First-principles data

Ta₂CoAl₃ [R-3m], W replacing Ta, site fraction 1/8 | r2SCAN | D(E) averaged from about 0.4 eV below to about 0.4 eV above E_F 0.667 states/eV per atom
Au₄Al [P2₁3] | r2SCAN | D(E) averaged from about 0.4 eV below to about 0.4 eV above E_F 0.250 states/eV per atom
Ba₄SrCa₂ [R-3m], Ta replacing Ca, 25% Ta substitution | PBEsol | D(E) averaged from about 0.4 eV below to about 0.4 eV above E_F 1.560 states/eV per atom
CrNi₇ [P-6m2], Co replacing Ni (site 3 of 3), site fraction 1/21 | HSE06 (remark: doubtful: the cell isn't fully relaxed) | D(E) averaged from about 0.4 eV below to about 0.4 eV above E_F 0.322 states/eV per atom | spin polarization P close to the Fermi level -1.64 % | cell spin magnetic moment 30.83 μB | maximum local spin moment 3.530 μB
MgSc4Ir2Cu [R-3m], neutral Cu vacancy, 32-atom cell | EV93 | D(E) averaged from about 0.4 eV below to about 0.4 eV above E_F 0.695 states/eV per atom
LiSr₄Fe₃O₁₂ [Im-3m], neutral O vacancy (next to 1 Fe), calculated in a cell of 40 atoms | HSE06 | D(E) averaged from about 0.4 eV below to about 0.4 eV above E_F 0.114 states/eV per atom | spin polarization P close to the Fermi level 17.48 % | maximum local spin moment 3.117 μB
YRh₃Cu₂ [P6/mmm], neutral antisite Cu on the Rh sublattice, calculated in a cell of 36 atoms | PBEsol | D(E) averaged from about 0.4 eV below to about 0.4 eV above E_F 0.870 states/eV per atom
AsS [C2/m], Br replacing S, site fraction 1/24 | HSE06+D3(BJ) | D(E) averaged from about 0.4 eV below to about 0.4 eV above E_F 0.126 states/eV per atom
Sc₄IrCu₂In [R-3m], neutral In vacancy, calculated in a cell of 32 atoms | PBEsol | D(E) averaged from about 0.4 eV below to about 0.4 eV above E_F 0.705 states/eV per atom
Ca₂Ni₃GaSi₄ [C222], Ag replacing Ni (4-fold site), site fraction 1/9 | r2SCAN | D(E) averaged from about 0.4 eV below to about 0.4 eV above E_F 0.344 states/eV per atom
NbAu₂ [P6/mmm], Si replacing Au, site fraction 1/18 | r2SCAN | D(E) averaged from about 0.4 eV below to about 0.4 eV above E_F 0.526 states/eV per atom
Mg₄RhPd₂Ag [R-3m], neutral antisite Ag on the Pd sublattice, calculated in a cell of 32 atoms | sX-LDA | D(E) averaged from about 0.4 eV below to about 0.4 eV above E_F 0.342 states/eV per atom
WMo2Cr [P4/mmm] | r2SCAN | D(E) averaged from about 0.4 eV below to about 0.4 eV above E_F 0.624 states/eV per atom
V₁₂As₃P [Fm-3] | r2SCAN | D(E) averaged from about 0.4 eV below to about 0.4 eV above E_F 0.684 states/eV per atom | energy of mixing ΔE_mix (reference states: V₃P and V₃As, both in space group Pm-3n) 2.178 meV per atom
In₇Al [Fm-3m] | BLYP (remark: doubtful) | D(E) averaged from about 0.4 eV below to about 0.4 eV above E_F 0.585 states/eV per atom
RuCo₂Ni₃Al₆ [P2/m], In replacing Al (site 2 of 3), 16.7% In substitution | AM05 | D(E) averaged from about 0.4 eV below to about 0.4 eV above E_F 0.458 states/eV per atom | spin polarization P close to the Fermi level 2.64 % | cell spin magnetic moment 0.753 μB | maximum local spin moment 0.366 μB
Nb₂W₃Mo₂ [R-3m], neutral W vacancy (next to 6 Mo and 2 W), calculated in a cell of 28 atoms | SCAN+rVV10 | D(E) averaged from about 0.4 eV below to about 0.4 eV above E_F 0.613 states/eV per atom
Y2V2O7 [Fd-3m], Pd substituting for V, 1 in 8 | optB88-vdW | D(E) averaged from about 0.4 eV below to about 0.4 eV above E_F 0.410 states/eV per atom | spin polarization P close to the Fermi level 84.24 % | cell spin magnetic moment 6.919 μB | maximum local spin moment 0.976 μB
TaNb₂Si₅Ge [P1] | PBEsol | D(E) averaged from about 0.4 eV below to about 0.4 eV above E_F 0.315 states/eV per atom | G_VRH 143.9 GPa | E_Hill 343.2 GPa | maximum zone-centre vibrational frequency of the computational cell 399.5 cm-1 | energy of mixing ΔE_mix (reference states: TaNb₂Ge₆ and TaNb₂Si₆, both in space group C222) 8.913 meV per atom | ν_VRH 0.192
In₃Al₅P₆Sb₂ [Cm], neutral Al vacancy (site 5 of 5), calculated in a cell of 48 atoms | MS1 | D(E) averaged from about 0.4 eV below to about 0.4 eV above E_F 0.185 states/eV per atom
D019 Ti₃In, Cu replacing In, 16.7% Cu substitution | OFR2 | D(E) averaged from about 0.4 eV below to about 0.4 eV above E_F 1.302 states/eV per atom
Zr₂S₃ [C2/m], neutral Zr vacancy (site 1 of 3), calculated in a cell of 30 atoms | HSE06 | D(E) averaged from about 0.4 eV below to about 0.4 eV above E_F 0.310 states/eV per atom
BaSrSn2Zn2Sb4 [Cm] | TM | D(E) averaged from about 0.4 eV below to about 0.4 eV above E_F 0.154 states/eV per atom
Pd₆NiAg [P4/mmm] | HSE06 | D(E) averaged from about 0.4 eV below to about 0.4 eV above E_F 0.462 states/eV per atom | spin polarization P close to the Fermi level -51.54 % | maximum local spin moment 1.457 μB
Sr₃Ag₂ [R-3], Ba replacing Sr (14-fold site), 5.56% Ba substitution | HISS | D(E) averaged from about 0.4 eV below to about 0.4 eV above E_F 0.642 states/eV per atom
TaCu₂Al [P4/mmm], neutral Al vacancy, calculated in a cell of 32 atoms | HSE06 | D(E) averaged from about 0.4 eV below to about 0.4 eV above E_F 0.425 states/eV per atom
L12 AuCu₃ [Pm-3m] | r2SCAN-L | D(E) averaged from about 0.4 eV below to about 0.4 eV above E_F 0.290 states/eV per atom
HfCoNiSi₃ [R3m], neutral Si vacancy (next to 3 Co and 1 Ni), calculated in a cell of 24 atoms | r2SCAN+rVV10 | D(E) averaged from about 0.4 eV below to about 0.4 eV above E_F 0.471 states/eV per atom
YSc₂ [P-3m1] | WC | D(E) averaged from about 0.4 eV below to about 0.4 eV above E_F 1.776 states/eV per atom
Ba₂NiSbO₆ [I4/mmm], Rb replacing Ba, site fraction 1/6 | optB88-vdW (remark: doubtful: the average over energy may be far from the value at the Fermi level itself, and can even change the other way) | D(E) averaged from about 0.4 eV below to about 0.4 eV above E_F 0.593 states/eV per atom
HfCo₂P₂ [P-3m1], neutral Hf vacancy, calculated in a cell of 30 atoms | PBEsol | D(E) averaged from about 0.4 eV below to about 0.4 eV above E_F 0.683 states/eV per atom
enargite Cu₃AsS₄ | PBEsol | D(E) averaged from about 0.4 eV below to about 0.4 eV above E_F 0.211 states/eV per atom